Crystal	Symmetry	System	Functional	ΔE vs. the undeformed cell [meV per atom]	Direction-averaged in-plane stress σip (positive for tension) [GPa]
β-Ga2O3	C2/m	+1.5% biaxial strain in the (010) plane, other dimensions held	GGA-PBEsol	5.429	5.725